Calculated properties

At the GFN1-xTB (tight binding) level, B5N4As in I-4 shows a transverse speed of sound in a polycrystal of 7.647 km/s and an elastic Debye temperature of 1295 K.